First-principles data

Formula, Space group, Functional, Result
BaPb₃, "R-3m, rhombohedral", r²SCAN, average Bader charge of Ba 1.19 e; average Bader charge of Pb -0.40 e
SnWF5, C2/c, r2SCAN+U, atomic volume 15.1 Å³/atom
Mo₂O₂(PO₄)(P₂O₇), "Cc, monoclinic", HSE06, largest magnitude of the magnetisation integrated over one Mo-centred atomic sphere 0.41 μB
IrInH₆, "C2, monoclinic", r2SCAN+SOC, hole-band spin splitting 0.00 meV; k-linear spin-splitting coefficient of the valence band 0.10 eV Å; spin splitting of the conduction band 51 meV
La₄ScIn₃, "I4/mmm, tetragonal", r²SCAN, total magnetic moment per atom 0.00 μB/atom
Sc₃NiIn, "P6₃/mmc, hexagonal", r²SCAN, avg. Im ε_inter for λ from 800 to 2500 nm 32
Sr₄SnBi, "P4/mmm, tetragonal", r²SCAN, N_4d(EF) of Sr in states/(eV·Sr atom) 0.52; N_5s(EF) of Sn in states/(eV·Sn atom) 0.035; N_5p(EF) of Sn in states/(eV·Sn atom) 0.067; N_6s(EF) of Bi in states/(eV·Bi atom) 0.025; N_6p(EF) of Bi in states/(eV·Bi atom) 0.026
Nb2Ni3Si, P63/mmc, r²SCAN, width of the energy range where the principal components of Re ε differ in sign 0.00 eV; avg. Im ε_inter for λ from 800 to 2500 nm 48